* Cs3CoCl7 (P2_1/c): r2SCAN+U+rVV10 elastic constant (C44) 12.0 GPa, elastic constant (C55) 10.0 GPa, elastic constant (C66) 9.2 GPa, elastic constant (C15) 0.0 GPa, elastic constant (C25) -0.2 GPa, elastic constant (C35) 0.1 GPa
* Y3ZrNi8 (R3m): r²SCAN elastic constant (C11) 226 GPa, elastic constant (C12) 101 GPa, elastic constant (C13) 93.1 GPa, elastic constant (C33) 231 GPa, elastic constant (C44) 54.9 GPa, elastic constant (C14) -10.6 GPa
* MgMo6Te6 (C2/m): r2SCAN+rVV10 elastic constant (C46) 7.4 GPa
* Y2Hf2Sn2N (I4/mmm): r²SCAN elastic constant (C11) 193 GPa, elastic constant (C12) 83.4 GPa, elastic constant (C13) 55.7 GPa, elastic constant (C33) 169 GPa, elastic constant (C44) 38.4 GPa, elastic constant (C66) 79.2 GPa
* NbV3Te8 (Cm): r2SCAN+rVV10 elastic constant (C11) 74.4 GPa, elastic constant (C12) 31.5 GPa, elastic constant (C13) 14.8 GPa, elastic constant (C22) 71.0 GPa, elastic constant (C23) 11.5 GPa, elastic constant (C33) 36.0 GPa
* CoRhPd2As2 (P-4m2): r²SCAN elastic constant (C11) 227 GPa, elastic constant (C12) 134 GPa, elastic constant (C13) 129 GPa, elastic constant (C33) 310 GPa, elastic constant (C44) 30.5 GPa, elastic constant (C66) 64.7 GPa
* C10H10N2NaO4ReS2 (P-1): r2SCAN+rVV10 elastic constant (C11) 21.3 GPa, elastic constant (C12) 14.6 GPa, elastic constant (C13) 12.1 GPa, elastic constant (C22) 36.1 GPa, elastic constant (C23) 10.2 GPa, elastic constant (C33) 32.0 GPa
* NdMg3 (Fm-3m): r²SCAN elastic constant (C11) 64.3 GPa, elastic constant (C12) 28.9 GPa, elastic constant (C44) 42.9 GPa
* NaLiGe4O9 (Pca2_1): r²SCAN elastic constant (C44) 54.4 GPa, elastic constant (C55) 45.9 GPa, elastic constant (C66) 54.3 GPa
* Ni4B3 (C2/c): r²SCAN elastic constant (C44) 67.9 GPa, elastic constant (C55) 100 GPa, elastic constant (C66) 130 GPa, elastic constant (C15) 22.2 GPa, elastic constant (C25) -39.0 GPa, elastic constant (C35) -13.1 GPa
* Sb2S3 (P21/c): r2SCAN+rVV10 elastic constant (C11) 23.4 GPa, elastic constant (C12) 5.5 GPa, elastic constant (C13) 17.1 GPa, elastic constant (C22) 30.3 GPa, elastic constant (C23) 12.5 GPa, elastic constant (C33) 92.9 GPa
* Ba2CuGe3 (Fmmm): r²SCAN elastic constant (C11) 119 GPa, elastic constant (C12) 22.1 GPa, elastic constant (C13) 26.9 GPa, elastic constant (C22) 92.9 GPa, elastic constant (C23) 21.1 GPa, elastic constant (C33) 122 GPa
* Tb2CdGe2 (P4/mbm): r²SCAN elastic constant (C11) 121 GPa, elastic constant (C12) 56.8 GPa, elastic constant (C13) 60.6 GPa, elastic constant (C33) 137 GPa, elastic constant (C44) 76.8 GPa, elastic constant (C66) 60.9 GPa
* Fe5NiRh2 (I4/mmm): r²SCAN elastic constant (C11) 337 GPa, elastic constant (C12) 104 GPa, elastic constant (C13) 158 GPa, elastic constant (C33) 273 GPa, elastic constant (C44) 119 GPa, elastic constant (C66) 56.8 GPa
* NbAu2 (P6/mmm): r²SCAN elastic constant (C11) 317 GPa, elastic constant (C12) 167 GPa, elastic constant (C13) 100 GPa, elastic constant (C33) 401 GPa, elastic constant (C44) 43.3 GPa
* CuNiF2 (R-3m): r2SCAN+U+rVV10 elastic constant (C11) 99.6 GPa, elastic constant (C12) 37.1 GPa, elastic constant (C13) 12.9 GPa, elastic constant (C33) 30.3 GPa, elastic constant (C44) 2.0 GPa, elastic constant (C14) -0.4 GPa